* a shorted capacitor of polar (Pca21) Hf0.5Zr0.5O2 (001) between Mo(110) electrodes, 8 cation planes thick, ordered alloy, bcc Mo strained to fit the film, abrupt single-domain model, polarization counted from cubic fluorite, polarized from bottom to top, with one O vacancy between cation planes 6 and 7 from the bottom, on a site that is threefold in the bulk, one per 79 Å², neutral cell, planes counted from the interface that the polarization points away from: r²SCAN+rVV10 (remark: not checked against measurements) band shift ΔE in cation layer 1 (defective minus pristine, Fermi levels aligned) 0.00 eV, band shift ΔE in cation layer 2 (defective minus pristine, Fermi levels aligned) -0.01 eV, band shift ΔE in cation layer 3 (defective minus pristine, Fermi levels aligned) -0.01 eV, band shift ΔE in cation layer 4 (defective minus pristine, Fermi levels aligned) -0.01 eV, band shift ΔE in cation layer 5 (defective minus pristine, Fermi levels aligned) -0.01 eV, band shift ΔE in cation layer 6 (defective minus pristine, Fermi levels aligned) -0.03 eV
* ferroelectric Pca2_1 Hf0.5Zr0.5O2(111) film sandwiched between Ru(0001) electrodes under short-circuit conditions, 6 cation planes thick, ordered alloy, hcp Ru strained to fit the film, abrupt single-domain model, polarization counted from cubic fluorite, polarized from bottom to top, with one added H atom just under cation plane 2 from the bottom (by its place in the cubic fluorite), one per 45 Å², neutral cell, planes counted from the interface that the polarization points away from: r²SCAN+rVV10 (remark: not checked against measurements) band shift ΔE in cation layer 1 (defective minus pristine, Fermi levels aligned) -0.14 eV, band shift ΔE in cation layer 2 (defective minus pristine, Fermi levels aligned) -0.35 eV, band shift ΔE in cation layer 3 (defective minus pristine, Fermi levels aligned) -0.24 eV, band shift ΔE in cation layer 4 (defective minus pristine, Fermi levels aligned) -0.15 eV, band shift ΔE in cation layer 5 (defective minus pristine, Fermi levels aligned) -0.08 eV, band shift ΔE in cation layer 6 (defective minus pristine, Fermi levels aligned) -0.01 eV